Task: estimate the r2SCAN+rVV10 result for a single adatom of P on a one-layer-thick WS2 sheet.
Answer: distance to the nearest S atom (at the easiest hop's saddle) 3.49 Å, height above the clean surface's outermost atom (at the easiest hop's saddle) 3.08 Å, Bader charge (at the easiest hop's saddle) 0.01 e and magnitude of its Hirshfeld spin moment (at the easiest hop's saddle) 2.83 μB

Task: estimate the r2SCAN+rVV10 result for a single S adatom on monolayer 1T-PtS2.
Answer: distance to the nearest S atom (at its lowest site) 1.92 Å, height above the clean surface's outermost atom (at its lowest site) 1.86 Å, Bader charge (at its lowest site) -0.11 e and magnitude of its Hirshfeld spin moment (at its lowest site) 0.00 μB